Simulation summary

## the first transition state in the aqueous cleavage of the Si-Si bond of Si(OH)-Si at a corner of a ten-atom cage cut from silicon and capped with H, as on a (111) face (a cluster model of silicon) by NH2O⁻, 3 further explicit waters, etchant at 1 mol/L, associative path; at this point: Si-O forms and H transfer
B3LYP-D4/C-PCM results
distance between the central Si and the leaving Si: 2.485 Å
magnitude of the imaginary frequency ν‡: 966 1/cm
length of the forming Si–O bond: 2.019 Å
forming bond–leaving group bond angle: 176 deg

## second intermediate in the aqueous cleavage of the Si-Si bond of SiH2-Si on an edge of a ten-atom cage cut from silicon and capped with H, as on a (100) face (a cluster model of silicon) by F⁻ with NH4⁺, 3 further explicit waters, etchant at 1 mol/L, its parts already together, associative path; at this point: with the bond broken and a new group on the center
B3LYP-D4/C-PCM results
distance between the central Si and the leaving Si: 3.540 Å
length of the new Si-F bond: 1.660 Å
new bond–leaving group bond angle: 163 deg

## the intermediate in the aqueous cleavage of the Si-Si bond of SiH2-Si on an edge of a ten-atom cage cut from silicon and capped with H, as on a (100) face (a cluster model of silicon) by water (helped by H3PO4), 3 further explicit waters, etchant at 1 mol/L, direct path with no adduct; at this point: with the bond broken and a new group on the center
B3LYP-D4/C-PCM results
distance between the central Si and the leaving Si: 4.072 Å
length of the new Si-O bond: 1.682 Å
new bond–leaving group bond angle: 47 deg

## second intermediate in the aqueous cleavage of the Si-Si bond of Si(OH)3-Si(SiH3)2GeH3 (a cluster model of SiGe) by HF2⁻, 3 further explicit waters, etchant at 1 mol/L, associative path; at this point: with the bond broken and a new group on the center
B3LYP-D4/C-PCM results
distance between the central Si and the leaving Si: 4.169 Å
length of the new Si-F bond: 1.608 Å
new bond–leaving group bond angle: 103 deg

## intermediate in the aqueous oxidation of the Si-Si bond of Si(OH)-Si at a corner of a ten-atom cage cut from silicon and capped with H, as on a (111) face (a cluster model of silicon) by H2O2 with HCl, 3 further explicit waters, etchant at 1 mol/L, its parts already together, multistep oxidation; at this point: adduct
B3LYP-D4/C-PCM results
distance between the central Si and the leaving Si: 2.353 Å

## first intermediate in the aqueous cleavage of the Si-Si bond of SiHF2-SiH3 (a cluster model of silicon) by HF2⁻ with NH4⁺, 3 further explicit waters, etchant at 1 mol/L, its parts already together, associative path; at this point: adduct
B3LYP-D4/C-PCM results
distance between the central Si and the leaving Si: 2.352 Å

## second intermediate in the aqueous cleavage of the Si-Si bond of Si(OH)3-SiH2PH2 (a cluster model of phosphorus-doped silicon) by OH⁻, 3 further explicit waters, etchant at 1 mol/L, associative path; at this point: with the bond broken and a new group on the center
B3LYP-D4/C-PCM results
distance between the central Si and the leaving Si: 4.159 Å

## the gas-phase silylation SiH2I2 + SiHCl3 → SiHI2SiCl3 + H2
ωB97X-D3(BJ) results
Si-Si distance (new bond in the first product): 2.31 Å
Si-Si Mayer bond order (new bond in the first product): 0.91
partial charge on the reaction-site silicon of the first product (Hirshfeld): 0.15 e
newly formed H–H bond length in the second product: 0.76 Å
bond order (Mayer) of the H-H bond created in the second product: 1.00

## second transition state in the aqueous oxidation of the Si-Si bond of SiF-Si at a corner of a ten-atom cage cut from silicon and capped with H, as on a (111) face (a cluster model of silicon) by H2O2 with HF, 3 further explicit waters, etchant at 1 mol/L, its parts already together, multistep oxidation; at this point: Si-O forms, Si-Si breaks, O-O breaks and H transfer
B3LYP-D4/C-PCM results
distance between the central Si and the leaving Si: 2.499 Å
magnitude of the imaginary frequency ν‡: 316 1/cm

## intermediate in the aqueous oxidation of the Si-Si bond of SiH2(NH2)-SiH3 (a cluster model of silicon-rich nitride) by peracetic acid, 3 further explicit waters, etchant at 1 mol/L, multistep oxidation; at this point: adduct
B3LYP-D4/C-PCM results
distance between the central Si and the leaving Si: 2.353 Å
length of the new Si-O bond: 1.842 Å
new bond–leaving group bond angle: 97 deg

## the first intermediate in the aqueous cleavage of the Si-Si bond of SiHF-Si on an edge of a ten-atom cage cut from silicon and capped with H, as on a (100) face (a cluster model of silicon) by OH⁻ with N(CH3)4⁺, 3 further explicit waters, etchant at 1 mol/L, its parts already together, associative path; at this point: adduct
B3LYP-D4/C-PCM results
distance between the central Si and the leaving Si: 2.360 Å
length of the new Si-O bond: 1.804 Å
new bond–leaving group bond angle: 98 deg

## first intermediate in the aqueous cleavage of the Si-Si bond of SiH(SiH3)(OH)-SiH3 (a cluster model of silicon) by OH⁻ with N(CH3)4⁺, 3 further explicit waters, etchant at 1 mol/L, its parts already together, associative path; at this point: adduct
B3LYP-D4/C-PCM results
distance between the central Si and the leaving Si: 2.356 Å

## second transition state for H2O cleaving the Si-Si bond of the Si model cluster SiH2(SiH3)-SiH3 in water, 6 further explicit waters, in pure water, direct path with no adduct; at this point: H transfer
B3LYP-D4/C-PCM results
distance between the central Si and the leaving Si: 4.084 Å
magnitude of the imaginary frequency ν‡: 544 1/cm

## the second transition state in the aqueous oxidation of the Si-Si bond of Si(OH)3-SiH2CH3 (a cluster model of carbon-doped silicon) by peracetic acid, 3 further explicit waters, etchant at 1 mol/L, multistep oxidation; at this point: H transfer
B3LYP-D4/C-PCM results
distance between the central Si and the leaving Si: 2.374 Å
magnitude of the imaginary frequency ν‡: 475 1/cm

## first transition state in the aqueous cleavage of the Si-Si bond of Si(OH)F-Si on an edge of a ten-atom cage cut from silicon and capped with H, as on a (100) face (a cluster model of silicon) by OH⁻ with N(CH3)4⁺, 3 further explicit waters, etchant at 1 mol/L, its parts already together, associative path; at this point: Si-O forms and 2 H transfers
B3LYP-D4/C-PCM results
distance between the central Si and the leaving Si: 2.355 Å
magnitude of the imaginary frequency ν‡: 798 1/cm
length of the forming Si–O bond: 2.592 Å
forming bond–leaving group bond angle: 81 deg

## the third transition state in the aqueous cleavage of the Si-Si bond of SiF3-SiF3 (a cluster model of silicon) by OH⁻, 3 further explicit waters, etchant at 1 mol/L, associative path; at this point: Si-O forms
B3LYP-D4/C-PCM results
remark: the vibrations don't confirm a saddle
distance between the central Si and the leaving Si: 5.115 Å
magnitude of the imaginary frequency ν‡: 28 1/cm
length of the forming Si–O bond: 2.830 Å
forming bond–leaving group bond angle: 54 deg

## third transition state in the aqueous oxidation of the Si-Si bond of SiH(OH)2-SiH3 (a cluster model of silicon) by peracetic acid with HF, 3 further explicit waters, etchant at 1 mol/L, its parts already together, multistep oxidation; at this point: 2 Si-O bonds form, Si-Si breaks and O-O breaks
B3LYP-D4/C-PCM results
distance between the central Si and the leaving Si: 2.442 Å
magnitude of the imaginary frequency ν‡: 465 1/cm
length of the forming Si–O bond: 2.933 Å
forming bond–leaving group bond angle: 99 deg

## the intermediate in the aqueous oxidation of the Si-Si bond of SiH(SiH3)2-SiH3 (a cluster model of silicon) by H2O2, 6 further explicit waters, etchant at 1 mol/L, multistep oxidation; at this point: with the bond whole
B3LYP-D4/C-PCM results
distance between the central Si and the leaving Si: 2.364 Å

## the third transition state in the aqueous cleavage of the Si-Si bond of Si(OH)F-Si on an edge of a ten-atom cage cut from silicon and capped with H, as on a (100) face (a cluster model of silicon) by F⁻ with NH4⁺, 3 further explicit waters, etchant at 1 mol/L, its parts already together, associative path; at this point: H transfer
B3LYP-D4/C-PCM results
distance between the central Si and the leaving Si: 4.111 Å
magnitude of the imaginary frequency ν‡: 665 1/cm

## second transition state in the aqueous oxidation of the Si-Si bond of SiH(OSiH3)(SiH3)-SiH3 (a cluster model of silicon's native oxide) by H2O2 with F⁻, 3 further explicit waters, etchant at 1 mol/L, its parts already together, multistep oxidation; at this point: Si-O forms, Si-Si breaks, O-O breaks and H transfer
B3LYP-D4/C-PCM results
distance between the central Si and the leaving Si: 2.428 Å
magnitude of the imaginary frequency ν‡: 361 1/cm

## first transition state in the aqueous oxidation of the Si-Si bond of SiF3-Si(GeH3)3 (a cluster model of SiGe) by H2O2, 3 further explicit waters, etchant at 1 mol/L, multistep oxidation; at this point: Si-O forms and H transfer
B3LYP-D4/C-PCM results
distance between the central Si and the leaving Si: 2.342 Å
magnitude of the imaginary frequency ν‡: 399 1/cm
length of the forming Si–O bond: 1.904 Å
forming bond–leaving group bond angle: 92 deg

## transition state in the aqueous cleavage of the Si-Si bond of SiH2(SiH3)-SiH3 (a cluster model of silicon) by water, no further explicit waters, etchant at 1 mol/L, direct path with no adduct; at this point: Si-O forms, Si-Si breaks and H transfer
B3LYP-D4/C-PCM results
distance between the central Si and the leaving Si: 3.056 Å
magnitude of the imaginary frequency ν‡: 248 1/cm
length of the forming Si–O bond: 1.819 Å
forming bond–leaving group bond angle: 75 deg